Computed values

GaZn3AgS5 (P1)
functional: r2SCAN+rVV10
magnetic moment: 0.00 μ_B/atom

Ti3HfN (Pm-3m)
functional: r2SCAN
magnetic moment: 0.00 μ_B/atom

NiAsO3 (P1)
functional: r2SCAN+U
magnetic moment: 0.00 μ_B/atom

Ca2BaCl6 (P-31m)
functional: r2SCAN
magnetic moment: 0.00 μ_B/atom

Ba2CN2Cl2 (C2/m)
functional: r2SCAN
magnetic moment: 0.00 μ_B/atom

SeOF9P (Pnma)
functional: HSE06+D3
magnetic moment: 0.00 μ_B/atom

Cr2Ti4Ge5 (Ibam)
functional: r2SCAN
magnetic moment: 0.00 μ_B/atom

RuZr3O (Cmcm)
functional: r2SCAN
magnetic moment: 0.00 μ_B/atom